Computed values

formula  space group  case  theory  remark  result
copper  #225  Ni at a substitutional site  optB86b-vdW on r2SCAN geometries  not checked against measurements  solution energy (against bulk Ni) -0.02 eV
fluorinated silica glass (SiOF) at 7 at.% F (simulated as Si36F8O68)  -  one NO molecule, guest in the most stable position of one cell, its centre 2.95 Å from the nearest atom of the empty glass, nearest guest–host pair N–O at 2.88 Å  PBE0-D3(BJ) on r2SCAN+rVV10 geometries  not checked against measurements; the glass is a bond-switching model; the search can miss sites where the gas takes an electron or reacts  solution energy (from the free gas, negative if bound) -0.23 eV
amorphous AlN  -  one Ar atom, at one cell's lowest site, centred 2.49 Å from the nearest atom of the undisturbed glass, closest contact Ar to Al 2.58 Å  PBE0-D3(BJ) on r2SCAN+rVV10 geometries  not checked against measurements; a learned potential made the glass  solution energy (from the free gas, negative if bound) 1.49 eV
an extra K atom in amorphous MgAl2O4  -  charge +1, Fermi level at mid-gap, mean over cells' lowest sites  DD-PBE0 on r2SCAN geometries  not checked against measurements; a learned potential made the glass  solution energy (against a free K atom) -2.37 eV
tungsten hemicarbide  #162  interstitial Al  r²SCAN  not checked against measurements  solution energy (against bulk Al) 4.75 eV
zirconium boride  #191  H bound to the B vacancy, H coordination: 1 B, incl. E_f(V_B) vs. elemental B, H source: H2 gas  r2SCAN+rVV10 on rescaled r2SCAN geometries  not checked against measurements  solution energy (without zero-point energy) 2.79 eV; solution energy (with zero-point energy from r2SCAN) 2.85 eV
amorphous Si36O75H6 cell representing SiO2 with one OH per six silicon atoms  -  one H2 molecule, lowest-energy site in one cell, centered 2.58 Å from the nearest atom of the pristine glass, shortest H–H contact 2.48 Å  r2SCAN on r2SCAN+rVV10 geometries  not checked against measurements; the glass is a bond-switching model  solution energy (from the free gas, negative if bound) -0.04 eV
TaSi2  P6222  Li on Ta's site  PBEsol on r2SCAN geometries  not checked against measurements  solution energy (against bulk Li and bulk Ta) 2.13 eV
one Al interstitial in phosphorus-doped silica glass with one P per eight Si  -  q = +3 e, Fermi level in mid-gap, arithmetic mean over the global-minimum sites of the cells  r²SCAN  not checked against measurements; the glass is a bond-switching model  solution energy (against bulk Al) 2.63 eV; solution energy (against a free Al atom) -0.96 eV
Ru_i in a-SiOCN:H (11% H)  -  charge state 0, averaged over the lowest-energy site in each cell  PBEsol on r2SCAN geometries  not checked against measurements; the glass is a bond-switching model; this method may prefer other sites  solution energy (against bulk Ru) 3.33 eV; solution energy (against a free Ru atom) -4.44 eV
scandium trialuminide  #221  Mg substitutional on Sc, chemical potentials bounded by the elemental phases or spontaneous vacancy formation, competing compounds not considered  PBEsol on r2SCAN geometries  not checked against measurements  solution energy (Al-rich, Mg from bulk Mg) 0.37 eV; solution energy (Sc-rich, Mg from bulk Mg) 2.27 eV
added Ru atom in a-La2Si2O7  -  q = +4 e, Fermi level in mid-gap, arithmetic mean over the global-minimum sites of the cells  DD-PBE0 on r2SCAN geometries  not checked against measurements; a learned potential made the glass  solution energy (against a free Ru atom) -1.17 eV
Na interstitial defect in hydrogenated a-C with 36 at.% H  -  charge state 0, averaged over the lowest-energy site in each cell  r²SCAN  not checked against measurements; the glass is a bond-switching model; charge or spin leaves the guest in some cells  solution energy (against bulk Na) 0.43 eV; solution energy (against a free Na atom) -0.65 eV
titanium(IV) carbide  #225  Ag substitutional on C  PBEsol on r2SCAN geometries  not checked against measurements  solution energy (against bulk Ag and diamond) 5.09 eV
copper dialuminide  #140  Ir substitutional on Cu, chemical potentials bounded by the elemental phases or spontaneous vacancy formation, competing compounds not considered  r²SCAN  not checked against measurements  solution energy (Cu-rich, Ir from bulk Ir) -1.66 eV; solution energy (Al-rich, Ir from bulk Ir) -2.15 eV
added Cu atom in a-Zr2Al2O7  -  q = -1 e, Fermi level in mid-gap, arithmetic mean over the global-minimum sites of the cells  HSE06 on r2SCAN geometries  not checked against measurements; a learned potential made the glass; charge or spin leaves the guest in some cells; the glass settled further in some cells  solution energy (against a free Cu atom) 0.58 eV
osmium  #194  Ru at a substitutional site  RPBE on r2SCAN geometries  not checked against measurements  solution energy (against bulk Ru) -0.03 eV
SiN:H (amorphous, H content 20 at.%, model Si44N62H26)  -  one H2O molecule, guest in the most stable position of one cell, its centre 2.13 Å from the nearest atom of the empty glass, nearest guest–host pair H–N at 1.90 Å  r2SCAN+rVV10  not checked against measurements; the glass is a bond-switching model; for the intact gas, which may also react with the glass  solution energy (from the free gas, negative if bound) -0.90 eV; zero-point correction to the solution energy 0.09 eV
niobium(III) nitride  #187  Cu substitutional on N  PBEsol on r2SCAN geometries  not checked against measurements  solution energy (against bulk Cu and N2) 8.16 eV
an extra Li atom in amorphous Ti42C17N41  -  relaxed from the largest voids, mean over sites  r²SCAN  not checked against measurements; a learned potential made the glass  solution energy (against bulk Li) -1.13 eV
nickel monosilicide  #62  interstitial W  optB86b-vdW on r2SCAN geometries  not checked against measurements; it pushes an atom of Ni off its site  solution energy (against bulk W) 2.53 eV
compacted amorphous SiO2  -  one NH3 molecule, guest in the most stable position of one cell, its centre 2.37 Å from the nearest atom of the empty glass, nearest guest–host pair N–Si at 2.05 Å  r2SCAN on r2SCAN+rVV10 geometries  not checked against measurements; the glass is a bond-switching model  solution energy (from the free gas, negative if bound) -0.35 eV
extra Ca atom in organosilicate glass (SiCOH) whose bridges are one-quarter CH2  -  q = +2 e, Fermi level in mid-gap, arithmetic mean over the global-minimum sites of the cells  HSE06 on r2SCAN geometries  not checked against measurements; the glass is a bond-switching model  solution energy (against a free Ca atom) -2.72 eV
Ti2CN  #141  interstitial H, H absorbed from H2 gas into its preferred site, coordinated to 1 C  r2SCAN+rVV10 on rescaled r2SCAN geometries  not checked against measurements  solution energy (without zero-point energy) 1.62 eV; solution energy (with zero-point energy from r2SCAN) 1.80 eV